First-principles data

orthorhombic ordered Cd$_{0.25}$Mg$_{0.25}$Zn$_{0.5}$O (No. 38)
functional: PBEsol
crystal density: 5.110 g/cc
mean nearest-neighbour (NN) spacing: 1.989 Å
cell parameter a: 3.319 Å
unit-cell parameter b: 7.854 Å
unit-cell edge length c: 8.264 Å
mean interatomic distance between zinc and its 4 nearest neighbouring atoms: 1.984 Å

Sb4SeSTe4 (Pm)
functional: PBE
crystal density: 5.581 g/cc
mean nearest-neighbour (NN) spacing: 2.828 Å
cell parameter a: 7.342 Å
unit-cell parameter b: 4.231 Å
unit-cell edge length c: 10.88 Å
angle between the a and c axes of the conventional cell: 102.7 °

Sr6AlGaN6 (P-6)
functional: PBE
crystal density: 4.296 g/cc
mean nearest-neighbour (NN) spacing: 2.175 Å
cell parameter a: 7.631 Å
unit-cell edge length c: 5.415 Å
mean interatomic distance between gallium and its 3 nearest neighbouring atoms: 1.926 Å
mean interatomic distance between aluminum and its 3 nearest neighbouring atoms: 1.864 Å

K2AlBZrO6 (R3m)
functional: PBE
crystal density: 3.137 g/cc
mean nearest-neighbour (NN) spacing: 1.829 Å
cell parameter a: 5.628 Å
unit-cell edge length c: 17.55 Å
mean interatomic distance between boron and its 3 nearest neighbouring atoms: 1.405 Å
mean interatomic distance between aluminum and its 3 nearest neighbouring atoms: 1.681 Å

monoclinic I$_{4}$Mo$_{2}$P$_{4}$ReW (No. 6)
functional: r²SCAN+D3(BJ)
crystal density: 7.386 g/cc
mean nearest-neighbour (NN) spacing: 2.501 Å
cell parameter a: 6.168 Å
unit-cell parameter b: 3.442 Å
unit-cell edge length c: 12.64 Å
angle between the a and c axes of the conventional cell: 90.38 °

MoCoB (P-62m)
functional: PBEsol
crystal density: 9.138 g/cc
mean nearest-neighbour (NN) spacing: 2.218 Å
cell parameter a: 5.713 Å
unit-cell edge length c: 3.195 Å
mean interatomic distance between cobalt and its 12 nearest neighbouring atoms: 2.415 Å

cubic Al$_{3}$Co (No. 221)
functional: LDA
crystal density: 4.469 g/cc
mean nearest-neighbour (NN) spacing: 2.639 Å
cell parameter a: 3.732 Å
mean interatomic distance between aluminum and its 12 nearest neighbouring atoms: 2.639 Å
mean interatomic distance between cobalt and its 12 nearest neighbouring atoms: 2.639 Å

tetragonal ordered Mg$_{0.5}$Cd$_{0.5}$O (No. 115)
functional: PBEsol
crystal density: 5.051 g/cc
mean nearest-neighbour (NN) spacing: 2.037 Å
mean interatomic distance between cadmium and its 4 nearest neighbouring atoms: 2.181 Å
mean interatomic distance between magnesium and its 4 nearest neighbouring atoms: 1.989 Å